First-principles data

[r2SCAN+U] Mg2Ni2Ta2O9 (P-3c1), at 300 K: phonon frequency below which 50% of the heat is carried for a grain size of 100 nm = 75 cm-1, phonon frequency below which 90% of the heat is carried for a grain size of 100 nm = 176 cm-1
[DFT (r2SCAN)] F2La2SSe (P4mm), calculated at 600 K: phonon frequency below which 50% of the heat is carried for a grain size of 100 nm = 65 cm-1, phonon frequency below which 90% of the heat is carried for a grain size of 100 nm = 159 cm-1
[r2SCAN+U] Na4NiO6Te (P-1), calculated at 300 K: phonon frequency below which 50% of the heat is carried for a grain size of 100 nm = 87 cm-1, phonon frequency below which 90% of the heat is carried for a grain size of 100 nm = 246 cm-1
[r2SCAN+U] AgCoF6Rh (P312), calculated at 300 K: phonon frequency below which 50% of the heat is carried for a grain size of 100 nm = 53 cm-1, phonon frequency below which 90% of the heat is carried for a grain size of 100 nm = 190 cm-1